Simulation summary

Formula & Space group & Case & Functional & Remark & Formation energy [eV] \\
\hline
MoNi$_{7}$ & Fm$\bar{3}$m, cubic & neutral V$_\text{Mo}$, 32-atom host supercell, Ni-rich regime & r²SCAN+rVV10 & - & 0.97 \\
HfZr$_{2}$Pd & P4/mmm, tetragonal & neutral Hf$_\text{i}$, 32-atom supercell, elemental reference states & DFT-HSE06 & doubtful: it includes the strain energy of another functional's geometry & 3.95 \\
BaCaZnS$_{3}$ & Cmcm, orthorhombic & neutral Ca$_\text{Ba}$, 36-atom supercell, elemental reference states & r²SCAN+D3(BJ)-ATM & - & 0.94 \\
Hf1 Nb1 O4 & P$\bar{4}$2$_{1}$m, No. 113 & neutral vacant Nb site, 24-site supercell, all Δμ = 0 relative to the elemental phases & MACE-MPA-0 (machine-learned potential) & - & 3.92 \\
Zr2Sn & I4/mcm & neutral B interstitial, 24-atom cell, Zr-rich & DFT-r2SCAN & - & 1.01 \\
Zr$_{3}$InN$_{2}$ & P6$_{3}$/mmc, hexagonal & neutral Zr$_\text{In}$, 36-atom supercell, elemental reference states & r²SCAN+D3(BJ)-ATM & - & 0.66 \\
Pb4AsI5 & P-1 & neutral Pb-on-I antisite (site 1 of 3), 30-atom cell, from the pure elements & r²SCAN+rVV10 & doubtful & 3.03 \\
Ta$_{4}$AlSi & P4/mcc, tetragonal & neutral V$_\text{Ta}$, 24-atom supercell, elemental reference states & WC & doubtful: it includes the strain energy of another functional's geometry & 3.40 \\